DFT results

Compound  Case  Theory  Remark  Result
aqueous H2O2 oxidation of the Ge-Si bond in a Ge(OSiH3)(SiH3)2-SiH3 cluster representing SiGe with a native oxide layer  3 further explicit waters, etchant at 1 mol/L, multistep oxidation  LC-ωPBE-D3(BJ)/SMD//B3LYP-D4  this method missed its lab check; no saddle was found, so a constrained structure stands in for it  Gibbs free energy of TS2 (Ge–Si bond cleavage) relative to the separated reactants at 25 °C 102.5 kJ mol⁻¹
HF2⁻-induced splitting of Si(OH)3-SnH3 (SiGeSn model cluster) at its Si–Sn bond under aqueous conditions  3 further explicit waters, etchant at 1 mol/L, associative path  LC-ωPBE-D3(BJ)/SMD//B3LYP-D4  this method missed its lab check; in ωB97M-V/SMD it lies below a neighboring minimum, so is no barrier from that side  Gibbs free energy of TS2 (Si–Sn bond cleavage) relative to the separated reactants at 25 °C 43.3 kJ mol⁻¹
HF-assisted Si(NH2)3-NHSiH3 + H2O reaction (aqueous Si–N cleavage, silicon nitride cluster model)  3 further explicit waters, etchant at 1 mol/L, associative path  r2SCAN-D4/SMD//B3LYP-D4  this method missed its lab check; in ωB97M-V/SMD it lies below a neighboring minimum, so is no barrier from that side  free energy at 25 °C of the second activated complex (2 hydrogen transfers) relative to the sum of the individual reactant free energies 0.4 kJ mol⁻¹
In–O bond cleavage in In(OH)2(H2O)-OIn(OH)2(H2O) (a cluster model of In2O3) by aqueous NH2OH attacking through its O atom  3 further explicit waters, etchant at 1 mol/L, a path on which the metal first binds the new group  PBE0-D3(BJ)/SMD//B3LYP-D4  this method missed its lab check; in ωB97M-V/SMD it lies below a neighboring minimum, so is no barrier from that side; includes the metal's uptake of water; the metal may hold too few waters; forms with a further bridge, which can be much lower, were left out  G_rel of the 2nd TS (H transfer, 25 °C, reference: reactants at infinite separation) -29.8 kJ mol⁻¹
Si–O hydrolysis (cluster: SiF3-OSi(OH)3, model for: SiO2, reagent and solvent: water)  3 further explicit waters, in pure water, associative path  ωB97M-V/SMD//B3LYP-D4  this method missed its lab check; in ωB97M-V/SMD it lies below a neighboring minimum, so is no barrier from that side  G_rel of the 2nd TS (H transfer, 25 °C, reference: reactants at infinite separation) 6.3 kJ mol⁻¹
aqueous cleavage of the Si-Si bond of SiH-Si across the dimer of a nine-atom cage cut from Si(100) and capped with H (a cluster model of silicon) by HF  3 further explicit waters, etchant at 1 mol/L, direct path with no adduct  r2SCAN-D4/SMD//B3LYP-D4  this method missed its lab check; in ωB97M-V/SMD it lies below a neighboring minimum, so is no barrier from that side  G_rel of the 2nd TS (H transfer, 25 °C, reference: reactants at infinite separation) 80.8 kJ mol⁻¹
the aqueous cleavage of the Si-N bond of Si(NH2)2F-NHSiH3 (a cluster model of silicon nitride) by water (helped by NH3)  3 further explicit waters, etchant at 1 mol/L, associative path  LC-ωPBE-D3(BJ)/SMD//B3LYP-D4  this method missed its lab check; in ωB97M-V/SMD it lies below a neighboring minimum, so is no barrier from that side  G_rel of the 2nd TS (H transfer, 25 °C, reference: reactants at infinite separation) 13.8 kJ mol⁻¹; Gibbs energy ΔG of transition state 3 (hydrogen transfer step) with respect to infinitely separated reactants at 25 °C -10.4 kJ mol⁻¹
OH⁻ attack on the germanium model cluster Ge(GeH3)2F-H in water with cleavage of the Ge–H bond  3 further explicit waters, etchant at 1 mol/L, associative path  PBE0-D3(BJ)/SMD//B3LYP-D4  this method missed its lab check; no saddle was found, so a constrained structure stands in for it  Gibbs free energy of TS2 (Ge–H bond cleavage) relative to the separated reactants at 25 °C 93.5 kJ mol⁻¹